Computed values

1. GaNbTi₂ (Fm3̄m): DFT-PBEsol lowest Γ-point phonon frequency excluding acoustic modes (imaginary reported as negative) 170.3 1/cm, electron-phonon mass enhancement parameter λ 0.463, electron mean free path at 300 K 3.783 nm
2. MgHg4Se2Te3 (I-4m2): DFT-r2SCAN density 7.039 g/cm3, mean distance to the closest neighbouring atom 2.738 Å, unit cell dimension a 4.531 Å, c-axis length 31.43 Å, avg. NN distance at the Hg site (4 neighbors) 2.799 Å
3. L12 Ni₃Mn, uniaxial strain ε = -2% along [110]: DFT-PBEsol DOS within ~0.2 eV of EF 1.150 states/eV per atom, average band velocity magnitude at EF 2.351 10⁵ m/s, spin polarisation in the vicinity of the Fermi level 15.12 %, maximum local spin moment 3.009 μ_B, elastic strain energy 4.274 meV atom⁻¹, σ (uniaxial, tension positive) -6.510 GPa [observed: unstrained Ni3Mn (Pm-3m): ordered moment = 3.15 μB (for Mn, atomically ordered alloy, approximate value)]
4. AgCu₂Ru (P3m1): DFT-PBEsol elastic Debye temperature θD 334.9 K
5. Li₂RbCsSe₂ (P4mm): DFT (LDA) hole effective mass (harmonic mean over directions) 0.826 m_e
6. VNb₂TaC₄ (P3m1), lattice fixed to that of TaNb₂SiC₄: DFT-PBEsol lowest Γ-point phonon frequency excluding acoustic modes (imaginary reported as negative) 73.18 1/cm
7. Ba3Sr5Si16 (Pm): DFT-PBEsol electron band mass 0.32 m_e
8. CuIrZr (Cmcm): optB88-vdW (remark: doubtful: it includes the strain energy of another functional's geometry) formation energy per atom -0.65 eV/atom
9. V₃C₄ (Immm): r2SCAN+D3(BJ)-ATM cell volume per atom 7.9 Å^3/atom
10. FeCaSrBaO₅ (Imm2), P = 2 GPa: DFT-HSE06 computed VBM–CBM gap 0.00 eV
11. SrAl₂S₄ (strontium thioaluminate) (I422), -1.6% equibiaxial strain in (110): PBEsol+D3(BJ) computed smallest direct gap 3.614 eV
12. Al₂CO (aluminum monoxycarbide) (R3̄m), +2% equibiaxial strain in (112̄0): MACE-MPA-0 (machine-learned potential) cell volume per atom 10.6 Å^3/atom
13. Pt₄ZrMg₃ (Im3̄m): DFT-PBEsol lowest Γ-point phonon frequency excluding acoustic modes (imaginary reported as negative) 35.85 1/cm
14. Be2ZnCdSe4 (I-4): DFT-PBEsol computed VBM–CBM gap 2.15 eV
15. GaZnMo₄C₂ (P6̄m2): PET-MAD-S 1.6 (machine-learned potential) (remark: without LO-TO splitting) highest phonon wavenumber at q = 0 (without LO–TO splitting) 585 1/cm
16. AlGa₄P₃As₂ (R3m): DFT-r2SCAN lowest Γ-point phonon frequency excluding acoustic modes (imaginary reported as negative) 49.97 1/cm, direction-averaged optical dielectric constant 9.594, long-wavelength index of refraction (isotropic average) 3.097